DFT results

crystal, space group, method, remark, phonon-limited electrical resistivity along a at 295 K [uOhm cm], ρph along the b axis at 295 K [uOhm cm], c-axis phonon-limited resistivity at 295 K [uOhm cm], direction-averaged phonon-limited resistivity at 295 K [uOhm cm]
Pd3Be, Cmcm, r²SCAN + Boltzmann transport, this method missed its lab check, 3.72, 5.57, 7.69, 5.19